Task: estimate the GGA-PBEsol result for hexagonal LiAgNaSb (P63mc).
Answer: bulk modulus 39 GPa

Task: estimate the r²SCAN result for tetragonal Al5AsSb4 (I-4m2).
Answer: bulk modulus 59 GPa